At the RPBE//rev-vdW-DF2 level, SiBr3CH3(a) → SiBr2CH3(a) + Br(a) on the Si-terminated (112) face of the tetragonal polymorph of WSi2 (remark: the reactant is unbound in this method, so this means little) shows a forward barrier E_a,fwd, referenced to the adsorbed reactant of 0.73 eV. According to PBEsol ΔSCF on r²SCAN geometries, P on Ge's site next to P on Ge's site in diamond-cubic Ge (Fd-3m) (at the measured lattice, charge 0, atom: Ge with 1 P at 2.33 Å and 3 Ge at 2.42 to 2.47 Å, 2.3 Å from the defect) (remark: such values missed their lab check; one k-point can split like atoms by about 0.3 eV) has an E_B(Ge 2p) − E_B(Ge 2p, perfect crystal) of 0.17 eV. According to optB88-vdW//rev-vdW-DF2, the reaction CH2OH* → HCHO* + H* on Si/Ti-terminated C54-TiSi2(131) (axes a < b < c) (remark: the same calculation in rev-vdW-DF2 missed its lab check) has a forward barrier E_a,fwd, referenced to the adsorbed reactant of 0.51 eV. At the r2SCAN meta-GGA level, a Ga atom (bonded to 5 O at 1.84 to 2.08 Å) in amorphous 4:2:3 indium-gallium-zinc oxide (quenched sample no. 1, free of defects) (remark: such values missed their lab check; a learned potential made the glass; the sign means little, as η is near 1) shows a ⁷¹Ga quadrupolar coupling constant C_Q of -18.8 MHz and a η_Q of 0.98. At the ωB97M-V//ωB97X-D3(BJ) level, the gas-phase dissociative ionization e⁻ + nPrNH2 → NH2CH2CH2 + CH3⁺ + 2 e⁻ (parent molecule: propylamine) shows a minimum energy thermochemically required for the reaction at 0 K of 13.53 eV. According to r²SCAN-D4//ωB97X-D3(BJ), the gas-phase dissociative ionization e⁻ + SiMe2(NHtBu) → SiMe2⁺ + NHtBu + 2 e⁻ (remark: not checked against measurements) has a minimum energy thermochemically required for the reaction at 0 K of 10.76 eV. According to HSE06-D3(BJ)//r²SCAN+rVV10, the etch step (*O)3Si(OCH3) + H2O(g) → (*O)3Si(OH) + CH3OH(g) (H2O replacing OCH3) on (101)-oriented α-cristobalite SiO2 with 4.9 single surface silanol groups per square nanometer (in-plane cell area of 1.63 nm²) has a computed band gap of the thin slab before the reaction step, including surface states of 7.31 eV, a highest occupied orbital energy of the initial slab on the absolute vacuum scale of -8.57 eV, a lowest unoccupied orbital energy of the initial slab on the absolute vacuum scale of -1.26 eV, a computed thin-slab band gap including surface states at the transition state of 7.21 eV, a computed band gap E_g of the thin slab after reaction (surface states included, any gas-phase product removed) of 7.56 eV and a vacuum-referenced energy of the slab's highest occupied state after reaction and desorption of any volatile product of -8.96 eV. According to r²SCAN + spin-orbit coupling + a Boltzmann size-effect model, orthorhombic RhSi (single-crystalline, specularity parameter p = 0, average over crystal orientations) (remark: not checked against measurements; its bulk resistivity comes from a calculation that missed its lab check) has a thin-film resistivity at 295 K and 5 nm thickness of 183 uOhm cm, a thin-film resistivity at 295 K and 10 nm thickness of 149 uOhm cm, a thin-film resistivity at 295 K and 20 nm thickness of 132 uOhm cm and a thin-film resistivity at 295 K and 50 nm thickness of 122 uOhm cm.